DFT results

hexagonal CaPtBi (space group No. 186)
functional: r2SCAN
imaginary part of the interband dielectric function at 3 eV: 15
imaginary part of the interband dielectric function at 5 eV: 7.6

triclinic Y4PdO7 (space group No. 2)
functional: r2SCAN shifted to the HSE06 gap
direct absorption edge (α = 1 μm⁻¹): 3.25 eV
theoretical offset of the absorption onset above the band gap: 0.27 eV
direct absorption edge (α = 10 μm⁻¹): 3.63 eV
α at 589 nm (direct transitions only): 0.00 per μm
limiting efficiency of a 0.5-micrometre-thick solar cell based on the direct absorption spectrum: 2.5 %

HgSb2F12 (space group P-1)
functional: r2SCAN + SOC
r²SCAN bandgap including SOC: 3.70 eV

tetragonal TaSi2 (space group No. 139)
functional: r2SCAN
density of states at the Fermi energy including spin-orbit interaction: 0.25 per eV per atom
spin-orbit-corrected cohesive energy E_coh: 5.98 eV/atom